Computed values

| Compound | Symmetry | Case | Theory | Remark | Result |
|---|---|---|---|---|---|
| monoclinic ZrO2 | P21/c | Sr on Zr's site next to Ta on Zr's site, charge 0, spin 1/2, about C1 symmetry, nucleus: Sr with 7 O at 2.33 to 2.47 Å, part of the defect, 2.38 Å from the atom with the most spin | DFT-HSE06 | this charge is never the stable one; the isotropic part lacks core polarization | isotropic HFC of ⁸⁷Sr -16.2 MHz; axial hyperfine constant b(⁸⁷Sr) (with A∥ = a + 2b) -5.10 MHz |
| HCl-covered rutile GeO2(110) (2.8 HCl/nm², initially bare) | - | A = 1.07 nm² per surface cell | r2SCAN+rVV10 | sensitive to the slab's thickness | back bonds broken per computational cell 0 |
| wurtzite gallium nitride | P6_3mc, No. 186 | zinc–zinc defect pair (Zn_{Ga}–Zn_{Ga}), charge -1, spin 1/2, about Cs symmetry, nucleus: N with 2 Ga at 1.92 to 1.93 Å and 2 Zn at 2.06 to 2.07 Å, with the most spin | DFT-HSE06 | - | l = 1 component of the spin population in the atom's PAW sphere 0.387 electrons |
| RuCl2(CO)2 + CH3CH2I → Ru(C2H5)Cl2I(CO)2 (gas phase, oxidative addition) | - | - | transition-state theory with Eckart tunneling on ωB97M-V//ωB97X-D3(BJ) | this method missed its lab check on rates; may be far slower at low pressure; backside and radical paths weren't searched | log10 of the high-pressure-limit rate constant (cm³ molecule⁻¹ s⁻¹) at 100 °C -20.4; log10 of the high-pressure-limit rate constant (cm³ molecule⁻¹ s⁻¹) at 200 °C -19.4; log10 of the high-pressure-limit rate constant (cm³ molecule⁻¹ s⁻¹) at 300 °C -18.7; log10 of the high-pressure-limit rate constant (cm³ molecule⁻¹ s⁻¹) at 400 °C -18.2 |
| TiN(001)–amorphous ZrO2–TiN(001) junction with O added at an areal density of 5.2 nm⁻² | - | O atom (bonded to 1 H at 0.98 Å, 1 Ti at 2.18 Å and 2 Zr at 2.32 to 2.50 Å; bonded to the added H; 2.0 Å into the amorphous ZrO2 from the electrode's outer plane) at interstitial H (2.0 Å into the amorphous ZrO2 from the electrode's outer plane) in a stack | LAK ΔSCF on r2SCAN geometries | atoms' shifts narrowly missed their lab check; one small model of the interface | O 1s BE shift vs. the same atom without the defect 2.02 eV |
| α-Al2O3 | R-3c | Os on Al's site, charge +2, spin 3/2, about C3 symmetry, nucleus: Al with 6 O at 1.80 to 2.07 Å, 2.9 Å from the atom with the most spin, mean of 3 alike | r2SCAN on HSE06 geometries | the isotropic part lacks core polarization | ²⁷Al Fermi contact coupling A_iso 6.18 MHz; ²⁷Al anisotropic hyperfine constant b (A∥ = a + 2b) 0.93 MHz |
| amorphous mixed oxide of indium, gallium and zinc in the atomic proportions 2:1:2 | - | O atom (bonded to 2 In and 2 Zn; 2.93 Å from the defect) at interstitial H (charge -1; as a hydroxyl; nearest metals In at 2.6 Å, Zn at 2.6 Å, Zn at 2.6 Å, In at 2.7 Å and In at 2.8 Å) | LAK on r2SCAN geometries | such values missed their lab check; a learned potential made the glass; it may ionize in a larger cell; metals trap two of the electrons, and in HSE06 such forms are almost never as stable as charge +1 | NQCC C_Q for ¹⁷O 1.93 MHz |
| conversion of adsorbed CpIr(cod) into adsorbed CpIr(cyclo[CCH2CH2CHCHCH2CH2CH]) plus adsorbed H on iridium (211) | - | cod: 1,5-cyclooctadiene | rev-vdW-DF2 | this method missed its lab check; the barrier may be far too high, as the path may not begin at the reactant's lowest pose | ETS − E(gas-phase reactant) -2.93 eV |
| non-crystalline In2O3 | - | O atom (bonded to 3 In; 3.79 Å from the defect) at an O vacancy holding one H (charge +1; as H on metal; the missing O was bonded to 4 In; nearest metals In at 2.2 Å, In at 2.3 Å, In at 2.3 Å, In at 2.6 Å and In at 3.9 Å) | DFT-r2SCAN | such values missed their lab check; a learned potential made the glass | NQCC C_Q for ¹⁷O 5.19 MHz; ηQ 0.57 |
| a-GaZnO (Ga:Zn = 1:2) | - | O atom (bonded to 1 Ga and 3 Zn; 3.31 Å from the defect) at an O vacancy holding one H (charge -1; as H on metal; the missing O was bonded to 1 Ga and 3 Zn; nearest metals Zn at 1.3 Å, Ga at 1.7 Å, Zn at 2.0 Å, Zn at 2.1 Å and Zn at 3.2 Å) | LAK on r2SCAN geometries | such values missed their lab check; a learned potential made the glass; it may ionize in a larger cell; metals trap two of the electrons, and in HSE06 such forms are almost never as stable as charge +1 | NQCC C_Q for ¹⁷O 3.32 MHz |
| wurtzite aluminum nitride | P6_3mc, No. 186 | scandium–lithium defect pair (Sc_{Al}–Li_{Al}), charge +1, spin 3/2, about Cs symmetry, nucleus: Al with 4 N at 1.85 to 1.91 Å, 1.91 Å from the atom with the most spin, mean of 2 alike | PBEsol on HSE06 geometries | the isotropic part lacks core polarization | ²⁷Al Fermi contact coupling A_iso -6.65 MHz; ²⁷Al anisotropic hyperfine constant b (A∥ = a + 2b) 0.39 MHz |
| 4H-SiC | P63mc | Sc on Si's site next to a vacancy of Si, on the hexagonal site of Si and the quasi-cubic site of Si, net spin 3 μB at charge -2 and 2 μB at charge -3 | DFT-r2SCAN | the same atoms are lower as another defect; the spin is unsure; the pair isn't bound at some charges; such barriers missed their lab check, and real ones can be far lower | classical electron-capture energy barrier from the crossing of the configuration-coordinate curves, initial charge -2 0.00 eV; electron capture barrier from Marcus theory (initial charge state -2) 0.00 eV; Marcus barrier for hole capture in charge state -3 2.44 eV |
| low-density amorphous InGaZnO4 (4.75 g/cm³) | - | In atom (with a share of the trapped electrons; neighbours O at 2.11, 2.15, 2.15 and 2.17 Å; nearest metal Ga at 3.03 Å; 2.01 Å from the defect) at an O vacancy (charge 0; the missing O was bonded to 2 In and 1 Ga; nearest metals Ga at 1.4 Å, In at 2.0 Å, In at 2.0 Å, Ga at 3.1 Å and Zn at 3.1 Å) | DFT-r2SCAN | a learned potential made the glass | increase in s-electron count within the atomic sphere relative to the same atom without the defect 0.06 |
| the third transition state in the aqueous cleavage of the Si-O bond of SiF-O at a corner of the cube Si8O12, whose other corners bear H (a cluster model of SiO2) by HF | - | 3 further explicit waters, etchant at 1 mol/L, associative path; at this point: Si-O breaks | B3LYP-D4/C-PCM | - | Si–O(leaving group) distance 2.107 Å; imaginary frequency (absolute value) 65 cm^-1 |
| α-cristobalite SiO2(101) at a hydroxyl coverage of 4.9 nm⁻² (one OH per silanol Si) | - | reaction O-ZrI3* + NH3 → O-ZrI2(NH2)* + HI (co-reactant's ligand exchange; following O-H* + ZrI4 → O-ZrI3* + HI; the grafted Zr is bonded to one O and one OH of the surface), lateral cell size 1.63 nm² | rev-vdW-DF2//r2SCAN+rVV10 | r2SCAN+rVV10 missed its lab check on barriers | barrier height ΔE‡ referenced to the adsorbed reactant state 1.73 eV; E(TS) − E(separated reactants) 0.62 eV; reverse energy barrier from the product state before desorption 0.29 eV; overall kinetic barrier (largest E_later − E_earlier over all pairs of states, counting desorption) 2.00 eV |
| the reaction Ni(CH2CHCH2)(Cp)* → Ni(cyclo[CCHCHCHCH])(CH2CHCH2)* + H* on Al/Ni-terminated NiAl(110) precovered with 2.1 CH3CH(CH2)CH3 per nm² | - | 0.94 nm² cell | optB88-vdW//rev-vdW-DF2 | the same calculation in rev-vdW-DF2 missed its lab check on clean surfaces' barriers | intrinsic activation energy of the surface step, from the adsorbed reactant 1.13 eV; ETS − E(gas-phase reactant) 0.25 eV; transition-state destabilization relative to the clean surface, both energies referenced to the gas (positive = less stable) 0.05 eV |